With r2SCAN meta-GGA, we obtain for AlGeNa in P4/nmm, #129 a near-Fermi-level density of states (DOS, window half-width ≈ 0.2 eV) of 0.101 states/eV per atom.
With DFT-LDA, we obtain for the (110) surface of rock-salt ZrN in Fm-3m (9.6 Å film) a near-Fermi-level density of states (DOS, window half-width ≈ 0.2 eV) of 0.349 states/eV per atom.
With DFT-LDA, we obtain for the (0001) surface of 4H-Ag in P63/mmc (16.9 Å film) a near-Fermi-level density of states (DOS, window half-width ≈ 0.2 eV) of 0.296 states/eV per atom.
Calculations on a (10-10) slab of ruthenium (about 7 Å thick, with Pt for the outermost Ru) with revPBE (remark: doubtful) yield a near-Fermi-level density of states (DOS, window half-width ≈ 0.2 eV) of 1.195 states/eV per atom.
Calculations on the Al2Cu (001) surface in P2/m, #10 (19.6 Å film) with r2SCAN+rVV10 yield a near-Fermi-level density of states (DOS, window half-width ≈ 0.2 eV) of 0.318 states/eV per atom.
Calculations on AuGa in Pnma, #62 with DFT (PBEsol) yield a near-Fermi-level density of states (DOS, window half-width ≈ 0.2 eV) of 0.268 states/eV per atom.
Calculations on a (100) slab of umangite (Cu3Se2) (9.4 Å film) with vdW-DF-C09 yield a near-Fermi-level density of states (DOS, window half-width ≈ 0.2 eV) of 0.681 states/eV per atom.
With revPBE, we obtain for a (110) film of NiAl (about 12 Å thick, with Pt for the outermost Al) a near-Fermi-level density of states (DOS, window half-width ≈ 0.2 eV) of 0.614 states/eV per atom.
Calculations on a (001) film of MnTe2 (about 8 Å thick) with r2SCAN meta-GGA yield a near-Fermi-level density of states (DOS, window half-width ≈ 0.2 eV) of 0.371 states/eV per atom, a spin polarization around the Fermi energy of 72.35 % and a max. atomic spin moment m_s of 3.647 μ_B.
With DFT (PBEsol), we obtain for the AlCoCu (110) surface in F-43m, #216 (5.8 Å film) a near-Fermi-level density of states (DOS, window half-width ≈ 0.2 eV) of 0.918 states/eV per atom, a spin polarization around the Fermi energy of -53.75 % and a max. atomic spin moment m_s of 1.290 μ_B.
Calculations on the silver(II,III) oxide (010) surface in P21/c, #14 (13.8 Å film) with PBE+D3(BJ) yield a near-Fermi-level density of states (DOS, window half-width ≈ 0.2 eV) of 0.579 states/eV per atom.
With DFT (PBE), we obtain for the (10-10) surface of Ti2CN in P-3m1 (7.8 Å film) a near-Fermi-level density of states (DOS, window half-width ≈ 0.2 eV) of 0.662 states/eV per atom.
Calculations on a (111) slab of ThTl3 (about 11 Å thick) with DFT-LDA (remark: doubtful) yield a near-Fermi-level density of states (DOS, window half-width ≈ 0.2 eV) of 0.448 states/eV per atom.
With DFT (PBE), we obtain for the O4TaV (100) surface in Cmmm, #65 (13.2 Å film) a near-Fermi-level density of states (DOS, window half-width ≈ 0.2 eV) of 0.425 states/eV per atom, a spin polarization around the Fermi energy of 74.66 % and a max. atomic spin moment m_s of 1.944 μ_B.
With DFT-LDA, we obtain for WVO4 in Cmmm a near-Fermi-level density of states (DOS, window half-width ≈ 0.2 eV) of 0.559 states/eV per atom, a G_VRH of 137.9 GPa and a polycrystalline Young's modulus (Hill) of 358.5 GPa.
With DFT (PBE), we obtain for the AsB2N (010) surface in C2/m, #12 (3.9 Å film) a near-Fermi-level density of states (DOS, window half-width ≈ 0.2 eV) of 0.182 states/eV per atom.
With DFT (PBEsol), we obtain for the AlCoRh (11-20) surface in P3m1, #156 (4.0 Å film) a near-Fermi-level density of states (DOS, window half-width ≈ 0.2 eV) of 1.149 states/eV per atom, a spin polarization around the Fermi energy of -50.62 % and a max. atomic spin moment m_s of 1.667 μ_B.
With vdW-DF-cx, we obtain for the (0001) surface of Cu3Sn in P63/mmc (8.5 Å film) a near-Fermi-level density of states (DOS, window half-width ≈ 0.2 eV) of 0.282 states/eV per atom.
Calculations on the (100) surface of CeRh2P2 in P4/nmm (4.1 Å film) with WC yield a near-Fermi-level density of states (DOS, window half-width ≈ 0.2 eV) of 1.189 states/eV per atom.
With DFT (PBE), we obtain for GaIr2Pb in P-6m2, #187 (remark: doubtful) a near-Fermi-level density of states (DOS, window half-width ≈ 0.2 eV) of 0.441 states/eV per atom.
With DFT (PBE), we obtain for the CoNiSi4 (11-20) surface in R-3m, #166 (5.7 Å film) a near-Fermi-level density of states (DOS, window half-width ≈ 0.2 eV) of 0.583 states/eV per atom.
Calculations on the platinum disulfide (001) surface in Pnnm, #58 (5.5 Å film) with DFT (PBEsol) yield a near-Fermi-level density of states (DOS, window half-width ≈ 0.2 eV) of 0.598 states/eV per atom.
Calculations on Co2GeNiSi in P-6m2, #187 with DFT (PBE) yield a near-Fermi-level density of states (DOS, window half-width ≈ 0.2 eV) of 0.890 states/eV per atom.
Calculations on the dimanganese arsenide (100) surface in P4/nmm, #129 (8.9 Å film) with DFT (PBEsol) yield a near-Fermi-level density of states (DOS, window half-width ≈ 0.2 eV) of 0.777 states/eV per atom, a spin polarization around the Fermi energy of -20.41 % and a max. atomic spin moment m_s of 2.942 μ_B.
With DFT (PBE), we obtain for the PtSn4-type IrSn4 (110) surface (11.3 Å film) a near-Fermi-level density of states (DOS, window half-width ≈ 0.2 eV) of 0.406 states/eV per atom.
With DFT-LDA, we obtain for a 2D sheet of iron(II) sulfide in P4/nmm, #129 (1 layer) a near-Fermi-level density of states (DOS, window half-width ≈ 0.2 eV) of 0.515 states/eV per atom.
Calculations on the GaHf2Si (100) surface in Pmn21, #31 (5.6 Å film) with DFT (PBEsol) yield a near-Fermi-level density of states (DOS, window half-width ≈ 0.2 eV) of 0.745 states/eV per atom.
With DFT-LDA, we obtain for TaMoN in P4/nmm a near-Fermi-level density of states (DOS, window half-width ≈ 0.2 eV) of 0.269 states/eV per atom.
With DFT (PBE), we obtain for GaInTe2 in R-3m, #166 a near-Fermi-level density of states (DOS, window half-width ≈ 0.2 eV) of 0.457 states/eV per atom and a mean Fermi velocity ⟨v_F⟩ of 8.301 10⁵ m/s.
Calculations on LaCu2 in P6/mmm with AM05 yield a near-Fermi-level density of states (DOS, window half-width ≈ 0.2 eV) of 0.585 states/eV per atom and a mean Fermi velocity ⟨v_F⟩ of 5.585 10⁵ m/s.
Calculations on the NiPdTe4 (010) surface in C2/m, #12 (6.0 Å film) with DFT (PBE) yield a near-Fermi-level density of states (DOS, window half-width ≈ 0.2 eV) of 0.676 states/eV per atom.
With DFT-LDA, we obtain for a 2D sheet of NbO4W in Cm, #8 (1 layer) a near-Fermi-level density of states (DOS, window half-width ≈ 0.2 eV) of 0.326 states/eV per atom.